Calculated properties

Task: estimate the r²SCAN result for Ir3Rh3Pt2Al8 intermetallic [Fmm2].
Answer: density 11.37 g/cm³, mean distance to the nearest neighbour 2.590 Å, mean distance from Rh to its 14 nearest neighbours 2.778 Å and mean distance from Ir to its 14 nearest neighbours 2.784 Å

Task: estimate the r²SCAN result for the (11-20) surface plane of lanthanum zirconium nickel germanide LaZrNi2Ge2 [P-3m1] (6.3 Å film).
Answer: density of states within about 0.2 eV of the Fermi level 0.872 states/eV per atom

Q: What does LDA give for PbGeSn2Se3Te [Amm2] (remark: doubtful: the cell and its end members may not have kept one structure)?
A: The energy of mixing from Pb2Sn2Se3Te and Ge2Sn2Se3Te in the Amm2 structure is -2.842 meV/atom.

Task: estimate the r²SCAN result for a Lu-on-Mo substitution in AlB2-type MoB2 (25% Lu).
Answer: lattice constant a 3.065 Å, lattice constant c 3.368 Å, mean distance from the doped site to its 12 nearest neighbours 2.454 Å and change in volume per atom 4.648 %

Q: What does HSE06 give for the (010) surface of PdAu6In2 [C2/m] (4.1 Å film) (remark: doubtful: the cells may differ in a second way, such as a distortion that only some of them made, so their differences needn't come from the stated change)?
A: The work function is 4.39 eV.

Q: What does r²SCAN give for the cesium cobalt hydride Cs3CoH6 [Fm-3m]?
A: The calculated band gap is 2.14 eV.

Q: What does GGA-PBEsol give for the ordered Mg0.5Hg0.5Te(110) surface [I-42d] (9.1 Å film)?
A: The surface energy is 0.26 J/m2.

Task: estimate the LDA result for a Re-on-Sn substitution in strontium tin oxide Sr2SnO4 [Cmce] (1 in 4) (remark: doubtful: it includes the strain energy of another functional's geometry).
Answer: substitution energy 1.83 eV

Task: estimate the HSE12s result for the Zr2N2O(010) surface [C2/m] (8.5 Å film).
Answer: ionization energy 5.21 eV

Q: What does r²SCAN give for a (11-20) film of Ru2Co2NiAl5 intermetallic (about 8 Å thick (on the ordered crystal's own axes), with Si for the outermost Al)?
A: The density of states within about 0.2 eV of the Fermi level is 0.387 states/eV per atom and the spin polarisation near the Fermi level is 1.85 %.

Q: What does SCAN+rVV10 give for the francium niobium bromide Fr2NbBr6 [Fm-3m]?
A: The density of states within about 0.2 eV of the Fermi level is 1.303 states/eV per atom.

Task: estimate the MACE-MPA-0 (machine-learned potential) result for TaTi2WMo2 intermetallic [P4/mmm].
Answer: volume 16.4 Å³/atom